Crystal & Space group & Method & Result \\
\hline
Ba(OH)$_{2}$·H$_{2}$O & Pmc2$_{1}$, no. 26 & r2SCAN+rVV10 & per-atom electron population of the occupied Ba(5p) states 5.9; occupied Ba 5p band centre relative to the VBM -9.85 eV; per-atom electron population of the occupied O(2p) states 5.2; occupied O 2p band centre relative to the VBM -2.13 eV; per-atom electron population of the occupied H(1s) states 0.3; occupied H 1s band centre relative to the VBM -5.50 eV \\
BaMgIrO6 & P312 & r2SCAN & per-atom electron population of the occupied Ba(5p) states 5.9; occupied Ba 5p band centre relative to the VBM -10.94 eV; per-atom electron population of the occupied Ir(5d) states 5.6; occupied Ir 5d band centre relative to the VBM -6.52 eV; per-atom electron population of the occupied O(2p) states 4.9; occupied O 2p band centre relative to the VBM -2.77 eV \\
YbCuAl & P-62m & r2SCAN & per-atom electron population of the occupied Al(3p) states 2.3; DOS-weighted average of E − E$_{F}$ over occupied Al 3p states -2.60 eV \\
V2Pd2Pt & Cmmm & r2SCAN & per-atom electron population of the occupied V(3d) states 3.8; DOS-weighted average of E − E$_{F}$ over occupied V 3d states -1.85 eV; per-atom electron population of the occupied Pd(4d) states 9.3; DOS-weighted average of E − E$_{F}$ over occupied Pd 4d states -3.25 eV; per-atom electron population of the occupied Pt(5d) states 8.8; DOS-weighted average of E − E$_{F}$ over occupied Pt 5d states -4.37 eV \\
IrSnSr$_{2}$O$_{6}$ & P2$_{1}$/c, no. 14 & r2SCAN & per-atom electron population of the occupied O(2p) states 5.1; occupied O 2p band centre relative to the VBM -3.72 eV \\
PtPdLaSi & P4/nmm, no. 129 & r2SCAN & per-atom electron population of the occupied La(5d) states 2.1; DOS-weighted average of E − E$_{F}$ over occupied La 5d states -3.04 eV; per-atom electron population of the occupied La(4f) states 0.2; DOS-weighted average of E − E$_{F}$ over occupied La 4f states -2.45 eV; per-atom electron population of the occupied Pd(4d) states 9.2; DOS-weighted average of E − E$_{F}$ over occupied Pd 4d states -4.09 eV \\
NpU$_{2}$Na$_{3}$N$_{6}$ & C2/m, no. 12 & r2SCAN & per-atom electron population of the occupied U(6d) states 1.8; DOS-weighted average of E − E$_{F}$ over occupied U 6d states -3.79 eV; per-atom electron population of the occupied U(5f) states 2.6; DOS-weighted average of E − E$_{F}$ over occupied U 5f states -1.88 eV; per-atom electron population of the occupied Np(6d) states 1.7; DOS-weighted average of E − E$_{F}$ over occupied Np 6d states -3.59 eV \\
Li$_{2}$Sn(OH)$_{6}$·2H$_{2}$O & P2$_{1}$/c, no. 14 & r2SCAN+rVV10 & per-atom electron population of the occupied H(1s) states 0.3; occupied H 1s band centre relative to the VBM -5.47 eV \\